Q: What does DFT-PBEsol give for V4Li3NaO12 (C2) (remark: doubtful: the cell and its end members may not have kept one structure)?
A: The energy of mixing from NaVO3 and LiVO3 in the C2/c structure is 0.914 meV/atom.